Computed values

Zn2SSe (space group Ima2) by PET-MAD-S 1.6 (machine-learned potential) => energy relative to the ordered P-4m2 structure 1.320 meV/atom
In2SbAs (space group Ima2) by DFT-PBEsol => energy relative to the ordered P-4m2 structure 1.620 meV/atom
GaInSb2 (space group F-43m) by HSE03 (remark: doubtful: it includes the strain energy of another functional's geometry) => energy relative to the ordered P-4m2 structure 6.998 meV/atom
CuPt-ordered GaAlAs2 (space group R3m) by GFN1-xTB (tight binding) => energy relative to the ordered P-4m2 structure 4.969 meV/atom
Zr3HfO8 (space group C2/c) by DFT-PBE (remark: doubtful: it includes the strain energy of another functional's geometry) => energy relative to the ordered P-4m2 structure 0.518 meV/atom
AlGaSb2 (space group Ima2) by DFT-PBE => energy relative to the ordered P-4m2 structure -0.333 meV/atom
TiSi3O8 (space group P-4m2), Pmm2 site ordering by DFT-PBEsol => energy relative to the ordered P-4m2 structure 0.000 meV/atom
AlIn3P4 (space group I-42m) by DFT-PBEsol => energy relative to the ordered P-4m2 structure -5.925 meV/atom
MgZnO2 (space group Ima2) by DFT-PBE => energy relative to the ordered P-4m2 structure 1.023 meV/atom
CuPt-ordered Ga2PAs (space group R3m) by vdW-DF-cx (remark: doubtful: it includes the strain energy of another functional's geometry) => energy relative to the ordered P-4m2 structure 1.795 meV/atom
ZrHfO4 (space group Pban) by DFT-PBE (remark: doubtful: it includes the strain energy of another functional's geometry) => energy relative to the ordered P-4m2 structure -1.813 meV/atom
Al2PAs (space group R3m) by DFT-r2SCAN (remark: doubtful: it includes the strain energy of another functional's geometry) => energy relative to the ordered P-4m2 structure 1.590 meV/atom